DFT results

an isolated system of one neutral iodine atom and one neutral iridium atom (lowest state found, E_int/V_nn, with V_nn the nuclear repulsion energy) was studied in scalar-relativistic r2SCAN (remark: not checked against measurements; lacks spin-orbit coupling, which matters here), where its φ(r = 1.2 Å) equals 0.00276, its φ(r = 1.3 Å) equals 0.00191, its φ(r = 1.4 Å) equals 0.00130, its φ(r = 1.5 Å) equals 0.000859, its φ(r = 1.6 Å) equals 0.000549 and its φ(r = 1.8 Å) equals 0.000175.

the reaction Al(CH3CH(CH2)CH3)2(acac)* → Al(CH3CH(CH2)CH3)2* + acac* on Al/Ni-terminated NiAl(110) (acac: acetylacetonate) was studied in RPBE//rev-vdW-DF2 (remark: this method puts whole depositions too far uphill), where its reaction energy with each species adsorbed separately equals -0.40 eV.